Q: What does PBEsol give for Sc3GeSe2 (space group #71) (+3% uniaxial strain along [100])?
A: The volume is 20.2 Å³ per atom.

Q: What does TASK give for TeO3 (space group Pnna)?
A: The calculated smallest direct gap is 2.683 eV.

Task: estimate the HSE06 result for Ag2AcScSe4 (space group P2/m).
Answer: energy of formation -1.30 eV per atom

Task: estimate the AM05 result for KLi2F3 (space group #71).
Answer: bulk modulus 52 GPa